Calculated properties

LuScAs2 (R-3m) by r2SCAN => bulk modulus 89 GPa
Ba2LuHfHO5 (Pma2) by a fit to the RPA's screening (on r2SCAN's bands) => inverse range of the screening 1.39 Å⁻¹
Ta2WC3 (R-3m) by r2SCAN => shear modulus 221 GPa, Young's modulus 547 GPa
RbTlIn6Ga4O16 (P2/m) by r2SCAN => formation energy -1.82 eV/atom
HfTiNbSnB5 (P-6m2) by r2SCAN => formation energy -0.82 eV/atom
Ag16BiB15O32 (P1) by r2SCANh => calculated band gap with spin-orbit coupling 2.53 eV, density 4.63 g/cm³, energy above competing phases 75 meV/atom
SrZnO2 (Pnma) by HSE06 => formation energy -2.15 eV/atom
Ti4CuAu3 (Pmma) by r2SCAN => bulk modulus 144 GPa
Ga3CrO6 (P21/m) by r2SCAN+U => volume 10.5 Å³/atom
V2O3 (P2/c) by r2SCAN => bulk modulus 205 GPa [observed: V2O3 (α-Al2O3 type (trigonal), R-3c): bulk modulus 167.82 GPa (single crystal, 298 K, isothermal, Hill average, ultrasonic pulse)]
CsTaS3 (P21) by r2SCAN+rVV10 => formation energy -1.37 eV/atom
Zn3TiGe2O9 (P-3) by r2SCAN+rVV10 => electron effective mass 0.86 m_e
Ni7Ga (Fm-3m), (110) surface by r2SCAN => surface energy 2.30 J/m2
CsTh2As3 (P-6m2) by r2SCAN+rVV10 (remark: another defect is cheaper) => energy of the cheapest swap of two unlike atoms 4.23 eV
RbNb5O13 (Pbcm) by r2SCAN => bulk modulus 103 GPa
Sc6Nb21C26 (Fm-3m) by r2SCAN => density 6.83 g/cm³, energy above competing phases 16 meV/atom, cohesive energy 7.45 eV/atom, states at Fermi level 0.32 per eV per atom